## Zr4TiGa (P4/mmm)
MACE-MPA-0 (machine-learned potential) results
remark: doubtful: it relaxed to a cell whose proportions differ from the given one's by over 8%
C44: 60.90 GPa
Poisson's ratio (Hill): 0.386
longitudinal wave velocity of the polycrystalline aggregate: 4.644 km/s
polycrystalline transverse sound velocity: 2.000 km/s
elastic Debye temperature θ_D: 244.3 K

## Sn3Si4Ge2C3 (Cm)
LAK results
remark: doubtful: so small a gap may close between the k-points
calculated band gap E_g: 0.06 eV